formula & space group & case & theory & remark & result \\
\hline
BaBPO5 & P3221 & N on O's site, site 6c at 0.14 0.32 0.96 & HSE06 & - & transition level above valence band (0/-1) 2.27 eV; transition level below conduction band (0/-1) 5.26 eV \\
schafarzikite-type ZnSb$_2$O$_4$ & - & nickel-for-zinc substitution & r²SCAN with HSE06 band edges & - & transition level above valence band (+1/0) 0.85 eV; transition level below conduction band (+1/0) 2.78 eV \\
orthorhombic ZnCaSrP$_2$ & Cmc2$_1$, orthorhombic & hydrogen in an interstitial position & r²SCAN with HSE06 band edges & - & transition level above valence band (+1/-1) 0.74 eV; transition level below conduction band (+1/-1) 0.26 eV \\
tetragonal NbLaO$_4$ & I4$_1$/a, tetragonal & magnesium-for-lanthanum substitution & HSE06 & - & transition level above valence band (+2/+1) 1.07 eV; transition level below conduction band (+2/+1) 4.71 eV; transition level above valence band (+1/-1) 1.26 eV; transition level below conduction band (+1/-1) 4.52 eV \\
α-ZnP$_2$O$_6$ & C2/c, monoclinic & dysprosium-for-zinc substitution & r²SCAN with HSE06 band edges & 4f levels left out & transition level above valence band (+1/-1) 5.22 eV; transition level below conduction band (+1/-1) 1.86 eV \\
monoclinic HfO2 & P21/c & Lu on Hf's site next to Si on Hf's site & HSE06 & some electrons of Lu_Hf–Si_Hf(-2) may be the host's own; some electrons of Lu_Hf–Si_Hf(-3) may be the host's own & transition level above valence band (-2/-3) 5.25 eV; transition level below conduction band (-2/-3) 0.44 eV \\
cubic ordered Mg$_{0.75}$Hg$_{0.25}$Se & P-43m, cubic & mercury on the magnesium site & HSE06 & - & transition level above valence band (+2/0) 0.24 eV; transition level below conduction band (+2/0) 2.09 eV \\
monoclinic Pb$_4$O$_8$BP & P2$_1$/c, monoclinic & nitrogen-for-oxygen substitution, 4e site (0.21, 0.72, 0.16) & DD-RSH-CAM & - & transition level above valence band (+3/0) 1.70 eV; transition level below conduction band (+3/0) 3.10 eV; transition level above valence band (0/-1) 1.86 eV; transition level below conduction band (0/-1) 2.95 eV \\
C2H5NaO6P2Zn & P21/c & Cl on O's site, site 4e at 0.38 0.54 0.08 & HSE06 & - & transition level above valence band (+1/-1) 4.03 eV; transition level below conduction band (+1/-1) 2.55 eV \\
monoclinic Be$_2$ZnSe$_3$ & Cc, monoclinic & aluminum-for-beryllium substitution, 4a site at (0.0, 0.25, 0.5) & r²SCAN with HSE06 band edges & further charges may be stable & transition level above valence band (+1/-1) 3.09 eV; transition level below conduction band (+1/-1) 0.44 eV \\
tetragonal HfSiO$_4$ & I4$_1$/amd, tetragonal & lanthanum-for-hafnium substitution adjacent to an yttrium-for-hafnium substitution & r2SCAN & - & transition level above valence band (0/-1) 0.10 eV; transition level above valence band (-1/-2) 0.49 eV \\
trigonal Al$_3$Sr$_3$Ge$_2$SbO$_{14}$ & P321, trigonal & arsenic-for-germanium substitution & HSE06 & - & transition level above valence band (+1/-1) 4.17 eV; transition level below conduction band (+1/-1) 1.30 eV \\